Q: What does LDA give for chalcopyrite magnesium silicon nitride (I-42d)?
A: The formation enthalpy is -1.44 eV atom⁻¹.

Task: estimate the HSE06 result for ScPdGe (P-62m).
Answer: formation enthalpy -1.08 eV atom⁻¹

Task: estimate the PBEsol result for PdPtBr$_{6}$ (R-3).
Answer: single-crystal elastic constant C44 8.27 GPa, ν (Hill average) 0.371, longitudinal sound velocity v$_{l}$ (polycrystalline) 2.820 km/s, transverse sound velocity v$_{t}$ of the polycrystalline aggregate 1.276 km/s and Debye temperature derived from elastic moduli 147.9 K

Q: What does PET-OMAD-S (machine-learned potential) give for BeZnSn$_{2}$As$_{4}$ (I-42m)?
A: The V/N is 23.5 Å3/atom.

Q: What does r²SCAN+SOC give for Hf$_{2}$PtAl$_{3}$ (Cmmm)?
A: The formation enthalpy is -0.67 eV atom⁻¹.

Task: estimate the r2SCAN result for defect chalcopyrite manganese thiogallate.
Answer: formation enthalpy -0.95 eV atom⁻¹

Task: estimate the r2SCAN result for TiPtAl2 (Fm-3m).
Answer: V/N 14.9 Å3/atom

Q: What does HISS give for Sr$_{2}$RhAg (P4/mmm) (remark: without LO-TO splitting)?
A: The highest optical phonon frequency at Γ is 148 1/cm.